- bare TiN(100) surface, reaction Hf(NEtMe)4 → C12H31HfN4* + H* (by C-H scission, with the H going to the surface's N; Hf(NEtMe)4 = tetrakis(ethylmethylamido)hafnium), in-plane cell area 1.16 nm²: r2SCAN+rVV10 d_H-N (new bond, product state) 1.04 Å